DFT results

In2SnS [No. 122], (110) surface plane by r2SCAN -> surface energy per unit area 0.39 J/m²